First-principles data

cubic HfO2 [Fm-3m]; DFT-PBE (remark: doubtful: it includes the strain energy of another functional's geometry); relative total energy (Pca21 phase taken as zero) 56.51 meV/atom